Formula  Space group  Case  Functional  Remark  Result
In3Al2NP4  Cm  (010) surface, 5.9 Å film  HSE12+SOC  -  electron affinity χ 4.21 eV
Mg2ScPd  Cmcm  -  r2SCAN+rVV10+SOC  -  mean density of states in a window of roughly ±0.4 eV centred on EF 0.596 states/eV per atom
La2AlSi  Pmc21  (0 1 0)-oriented surface, 12.1 Å thick film  r2SCAN+rVV10+SOC  -  surface energy 1.28 J/m²
ZrSnS4  P21/m  -  MACE-MPA-0+D3(BJ) (machine-learned potential)  -  compression modulus 45 GPa
Pd7SeTe8  P3m1  small pair separation  PBEsol  -  mean density of states in a window of roughly ±0.4 eV centred on EF 0.526 states/eV per atom; pair binding energy (negative = bound) -0.170 eV
HfSi6C7  Imm2  -  GFN1-xTB (tight binding)  -  electron effective mass m* 0.82 mₑ
HgAsP  -  (11-20) thin film, about 9 Å thick, orientation given in the ordered crystal's axes, with nitrogen in place of the outermost phosphorus  HSE06  -  electron affinity χ 4.34 eV
Ba4Ta2O9  P63/m  -  r2SCAN+D3(BJ)  doubtful: it includes the strain energy of another functional's geometry  formation energy -3.26 eV atom⁻¹
SrIrCuZn  R3m  -  r²SCAN  -  lattice constant a 4.315 Å; c 15.78 Å
MgNi4Al8  C2/m  neutral Ni_Al center (10-fold site), pure-element reservoirs, 26-atom supercell  MACE-MPA-0 (machine-learned potential)  -  E_f -0.43 eV
LaPtSi2  Cmcm  -  r2SCAN+SOC  -  formation energy -1.10 eV atom⁻¹
BaBiO3  R3  P_Bi center (site 2 of 2), 1 in every 8 substituted  SevenNet-l3i5 (machine-learned potential)  -  substitution energy -2.09 eV
TaWSe2Te2  P3m1  neutral Vac_Ta center (next to 6 Se), supercell size: 36 atoms  r2SCAN+rVV10  -  max. displacement of host atoms 2.018 Å
VNbCSn  P-3m1  neutral H_i center, pure-element reservoirs, 32-atom supercell  PBEsol  -  E_f 0.59 eV
Te2As2S  C2/m  -  r2SCAN+D3(BJ)  -  average volume per atom 25.5 Å³/atom
NbSn  Cmcm  (0 0 1)-oriented surface, 11.1 Å thick film  PBEsol  -  theoretical band gap 0.00 eV